Task: estimate the r²SCAN result for SrYCuSe$_{3}$ [Pnma, No. 62].
Answer: hole mass (along b) 0.49 m_e, hole mass (along a) 1.1 m_e and hole mass (along c) 2.3 m_e

Task: estimate the r²SCAN result for Ti$_{6}$MnRh$_{5}$ [Cmmm, No. 65].
Answer: site moments (Mn) 0.59 μB

Task: estimate the r²SCAN result for BaCa$_{2}$Al [P4mm, No. 99].
Answer: plasma frequency 2.65 eV, rms Fermi velocity 3.96 ×10⁵ m/s, resistivity times mean free path 31.6 ×10⁻¹⁶ Ω m², lowest plasma frequency 2.16 eV, highest plasma frequency 2.86 eV and resistivity times mean free path along best axis 28.7 ×10⁻¹⁶ Ω m²

Task: estimate the r²SCAN result for Co3Ga4 [R-3m].
Answer: elastic constant (C11) 268 GPa, elastic constant (C12) 101 GPa, elastic constant (C13) 71.4 GPa, elastic constant (C33) 262 GPa, elastic constant (C44) 62.3 GPa and elastic constant (C14) -10.1 GPa

Task: estimate the r²SCAN result for Ca$_{2}$MgRh$_{3}$ [P6$_{3}$/mmc, No. 194].
Answer: mean Bader basin volume (Ca) 13.3 Å³, mean Bader basin volume (Mg) 6.3 Å³ and mean Bader basin volume (Rh) 26.0 Å³

Task: estimate the r²SCAN result for Ba2Sr6Mg [Immm].
Answer: magnetic moment 0.0 μB/atom

Task: estimate the r²SCAN result for Ba$_{4}$SrAl$_{5}$Sn [P$\bar{6}$m2, No. 187].
Answer: mean Bader basin volume (Ba) 30.3 Å³, mean Bader basin volume (Sr) 23.8 Å³, mean Bader basin volume (Al) 28.1 Å³ and mean Bader basin volume (Sn) 62.6 Å³

Task: estimate the r²SCAN shifted to the HSE06 gap result for SrAcScO$_{4}$ [I4mm, No. 107].
Answer: refractive index at long wavelengths 1.97, electronic permittivity 3.90, refractive index at 589 nm 2.01, birefringence at long wavelengths 0.007, birefringence at 589 nm 0.006 and Abbe number 40

Task: estimate the r²SCAN result for Al$_{3}$Np(BO$_{3}$)$_{4}$ [C2, No. 5].
Answer: electron effective mass 28.00 m_e

Task: estimate the r²SCAN+U result for BaCoTaO5 [C2/c].
Answer: quadrupole coupling size (Co) 147 MHz, highest NQR line (Co) 30.2 MHz, field gradient Vzz (Ta) 16.8 ×10²¹ V/m², field gradient's asymmetry (Ta) 0.85, quadrupole coupling size (Ta) 1289 MHz and highest NQR line (Ta) 255 MHz

Q: What does r²SCAN give for Pd$_{5}$SiSb [P4/mmm, No. 123]?
A: The bulk modulus is 168 GPa.

Q: What does r²SCAN give for Ra$_{2}$GdBiO$_{6}$ [R$\bar{3}$, No. 148]?
A: The electron effective mass is 0.45 m_e.